Calculated properties

Formula & System & Method & Remark & log10 of the site-normalised net rate (s⁻¹) at 150 °C, parallel reactions not considered & log10 of the site-normalised net rate (s⁻¹) at 250 °C, parallel reactions not considered & log10 of the site-normalised net rate (s⁻¹) at 350 °C, parallel reactions not considered \\
\hline
amorphous HfO$_2$ with 6.7×10¹⁴ OH/cm² & reaction HfCl4 → HfCl3* + Cl* at a full inhibitor layer of phenylphosphonic acid (bound by PhPO3H2 + OH* → PC6H5O3* + H* + H2O; 3.3 per nm²), less one molecule per cell,, in-plane cell area 1.19 nm², pressure of the gas 10 Pa & transition-state theory on rev-vdW-DF2//r2SCAN+rVV10 & not checked against measurements; in the adsorbed product the ligand only bridges to the surface; one patch of a glass that a learned potential made; the product can fall back, so it assumes a further step that takes 1 s; with estimated vibrations & -6.8 & -7.1 & -8.1 \\